1. interstitial H near the interface of orthorhombic HfO2(100) on amorphous SiO2, 1.9 Å into the amorphous SiO2 from interface 1, bonded to 1 O at charge +1, bonded to 1 Si at charge -1: TASK (remark: one site in one model; shallow levels aren't counted; its depth differs with its charge) preferred charge state with EF at the top of the valence band of orthorhombic HfO2 1 e, stable charge state with the Fermi level at the CBM of orthorhombic HfO2 -1 e